DFT results

Task: estimate the DFT-LDA result for Hf2Ti2CrN4 (space group Cm).
Answer: total magnetic moment per atom 0.0 μ_B/atom